Task: estimate the PBEsol on HSE06 geometries result for the complex formed by a Cl dopant on an O site and a Ge dopant on an Al site in sapphire (alumina) (charge +1, spin 1/2, about C1 symmetry, nucleus: O with 1 Ge at 1.83 Å and 3 Al at 1.85 to 2.02 Å, 1.83 Å from the atom with the most spin) (remark: this charge is never the stable one).
Answer: isotropic ¹⁷O hyperfine coupling a -101 MHz, axial ¹⁷O hyperfine coupling b (A∥ = a + 2b) -18.3 MHz and net spin on the atom (in its Voronoi cell) 0.108 electrons

Task: estimate the DD-PBE0 on HSE06 geometries result for the complex formed by a Sc dopant on a Hf site and interstitial Cu in monoclinic hafnium oxide (P2_1/c, monoclinic) (charge +1, spin 1/2, about C1 symmetry, nucleus: O with 1 Cu at 1.90 Å, 2 Hf at 2.10 to 2.17 Å and 1 Sc at 2.22 Å, 1.9 Å from the atom with the most spin).
Answer: isotropic ¹⁷O hyperfine coupling a -32.7 MHz, axial ¹⁷O hyperfine coupling b (A∥ = a + 2b) -16.9 MHz, quadrupole coupling eQVzz/h of ¹⁷O -3.47 MHz and net spin on the atom (in its Voronoi cell) 0.094 electrons